First-principles data

formula & case & theory & remark & O 1s core-level shift relative to the perfect crystal [eV] \\
\hline
tetragonal tin(II) oxide & H_i-V_Sn associate, charge -1, atom: O with 3 Sn at 2.10 to 2.13 Å, 2.5 Å from the defect & PBEsol ΔSCF on r2SCAN geometries & such values missed their lab check & -0.57 \\